DFT results

DFT-r2SCAN run on TaVFe2 [P4/mmm] finished: unscreened plasma energy of free electrons = 4.84 eV, least unscreened plasma energy over polarisations = 4.29 eV, lowest plasmon = 20.23 eV, sunlight absorbed by an opaque piece = 39 %, daylight through a 10 nm film = 23 %, width of hyperbolic range = 0.00 eV
r2SCAN+U run on Na4Cu3FeO8 [#166] finished: electron density of states mass = 6.3 m_e, effective density of conduction states at 300 K = 4e+20 per cm³, distance to the next conduction band of its spin = 0.00 eV, hole mass = 3.4 m_e, hole density of states mass = 6.8 m_e, effective density of valence states at 300 K = 4.4e+20 per cm³
DFT-r2SCAN run on Nb6SnSb [Amm2] finished: formation energy = -0.2 eV/atom
DFT-r2SCAN run on Sr3Ga8 [#71] finished: volume = 23 Å³/atom
r2SCAN+rVV10 run on HfZrBiSb [#187] finished: electrons per atom (filled shells, Bi 6p) = 3.6, band centre from the Fermi level (filled shells, Bi 6p) = -3.14 eV, electrons per atom (filled shells, Sb 5s) = 1.5, band centre from the Fermi level (filled shells, Sb 5s) = -10.54 eV, electrons per atom (filled shells, Sb 5p) = 3.7, band centre from the Fermi level (filled shells, Sb 5p) = -3.87 eV
DFT-r2SCAN run on CaPt4Sb2 [P42/mnm] finished: mean Bader basin volume (Ca) = 13.9 Å³, mean Bader basin volume (Pt) = 20.9 Å³, mean Bader basin volume (Sb) = 20.0 Å³
DFT-r2SCAN run on Zn2Al [#164] finished: plasma frequency = 9.44 eV, rms Fermi velocity = 14.1 ×10⁵ m/s, resistivity times mean free path = 8.21 ×10⁻¹⁶ Ω m², lowest plasma frequency = 9.28 eV, highest plasma frequency = 9.74 eV, resistivity times mean free path along best axis = 7.83 ×10⁻¹⁶ Ω m²
DFT-r2SCAN run on RbKCaH4 [#107] finished: formation energy = -0.4 eV/atom
DFT-r2SCAN run on CrFe3Ni12 [#123] finished: formation energy = -0.1 eV/atom
DFT-r2SCAN run on dinickel germanide (Ni2Ge) [#129] finished: states at the Fermi level = 0.26 per eV per atom
DFT-r2SCAN run on MgCoIrAl [#216] finished: log moment slope with log volume = 2.00, hydrostatic bulk modulus = 149 GPa
DFT-r2SCAN run on LaAu2 [#191] finished: absorption of a small sphere in water (400 to 700 nm) = 33 μm²/μm³, absorption of a small sphere in water (700 to 1350 nm) = 4.8 μm²/μm³
DFT-HSE06 run on K2NdIO6 [Fm-3m] (remark: 4f levels left out) finished: computed band gap = 4.2 eV
r2SCAN+rVV10 run on C7H3FIN [P-1] finished: volume = 14 Å³/atom
DFT-r2SCAN run on CaAuAl3 [#107] finished: field gradient Vzz (Ca) = 1.85 ×10²¹ V/m², field gradient's asymmetry (Ca) = 0.00, quadrupole coupling size (Ca) = 1.83 MHz, highest NQR line (Ca) = 0.392 MHz
DFT-r2SCAN run on Y2RuZn2 [#12] finished: states at the Fermi level per eV per atom of its element (Y 4d) = 0.90, states at the Fermi level per eV per atom of its element (Ru 4d) = 0.64, states at the Fermi level per eV per atom of its element (Zn 3d) = 0.013
r2SCAN+rVV10 run on BiScS2 [#156] finished: wavelength (dip in reflectance) = 450 nm, reflectance (dip in reflectance) = 31 %
DFT-r2SCAN run on CoAlSi [F-43m] finished: states at the Fermi level = 0.62 per eV per atom
DFT-r2SCAN run on Ni4Cu3Ga2 [#164] finished: field gradient Vzz (Ga) = 2.13 ×10²¹ V/m², field gradient's asymmetry (Ga) = 0.00, quadrupole coupling size (Ga) = 8.79 MHz, highest NQR line (Ga) = 4.39 MHz
r2SCAN+rVV10 shifted to the HSE06 gap run on alpha-tetraphosphorus tetrasulfide [#15] finished: onset of direct absorption at 1 per μm = 3.07 eV, computed onset above band gap = 0.17 eV, onset of direct absorption at 10 per μm = 3.32 eV, direct absorption at 589 nm = 0.00 per μm, efficiency of an ideal solar cell 0.5 μm thick by direct absorption = 3.8 %
DFT-r2SCAN run on Hf3PdN [#63] finished: field gradient Vzz (N) = -0.43 ×10²¹ V/m², field gradient's asymmetry (N) = 0.23, quadrupole coupling size (N) = 0.213 MHz, highest NQR line (N) = 0.172 MHz
r2SCAN+U run on TiSnNbO6 [#163] finished: unscreened plasma energy of free electrons = 2.66 eV, least unscreened plasma energy over polarisations = 2.46 eV, lowest plasmon = 1.47 eV, width of clear window above plasmon = 0.00 eV, sunlight absorbed by an opaque piece = 73 %, daylight through a 10 nm film = 88 %
r2SCAN+U run on Mg30CoAlO32 [#123] finished: net magnetic moment = 0.0 μB/atom
DFT-r2SCAN run on Sr2PtInO6 [#14] finished: mean Bader basin volume (Sr) = 15.9 Å³, mean Bader basin volume (Pt) = 11.7 Å³, mean Bader basin volume (In) = 11.1 Å³, mean Bader basin volume (O) = 12.9 Å³